DFT results

| Compound | Space group | Theory | Remark | E_form [eV atom⁻¹] |
|---|---|---|---|---|
| TaHf3C4 | R-3m, No. 166 | r2SCAN+SOC | doubtful: it includes the strain energy of another functional's geometry | -1.07 |